r²SCAN predicts that ScZrZnAl (No. 99) has a field gradient Vzz (Sc) of -0.29 ×10²¹ V/m², a field gradient's asymmetry (Sc) of 0.00, a quadrupole coupling size (Sc) of 1.54 MHz, a highest NQR line (Sc) of 0.331 MHz, a field gradient Vzz (Zr) of 1.67 ×10²¹ V/m² and a field gradient's asymmetry (Zr) of 0.00.